Crystal; Symmetry; Theory; E(VB) − E(VB−1) [eV]
Cu3NbTe2Se2; Cmm2; r2SCAN+rVV10; 0.02
C₁₈H₁₃Br; P1̄, No. 2; r2SCAN+rVV10; 0.11
ErP₅O₁₄; Pnma, No. 62; r²SCAN; 0.00
C₆I₂F₄; P2₁/c, No. 14; r2SCAN+rVV10; 0.13
La9Sb16Br3; P63/m; r2SCAN+rVV10; 0.00
C₇H₁₀NO₆P; P1̄, No. 2; r2SCAN+rVV10; 0.01
Sr₂SiS₈O₂₈; P2₁/c, No. 14; r²SCAN; 0.00
SrAg₂F₈; I4̄, No. 82; r²SCAN; 0.00
Bi₆Ti₃WO₁₈; P1, No. 1; r²SCAN; 0.02
C19H16N2OS; P1; r2SCAN+rVV10; 0.29
NaAgSnCl₆; P3̄1c, No. 163; r2SCAN+rVV10; 0.00
Y₂Se₃; P2₁/m, No. 11; r2SCAN+rVV10; 0.09